According to r2SCAN, an O atom (neighbours Ga at 1.85 Å (which has 4 O), Ga at 1.85 Å (4 O), Zn at 2.01 Å (3 O); 2.92 Å from the defect) at interstitial H (charge -1; as H on metal; nearest metals Zn at 1.7 Å, In at 2.2 Å, In at 2.2 Å, Ga at 2.9 Å and In at 3.3 Å) in low-density amorphous structure of InGaZnO4 at 4.75 grams per cubic centimetre (remark: such values missed their lab check; a learned potential made the glass; usually not the lowest form at this charge; includes a lasting rearrangement of the glass; the sign means little, as η is near 1) has a quadrupole coupling C_Q of ¹⁷O of 4.36 MHz and a field-gradient asymmetry η of 0.95.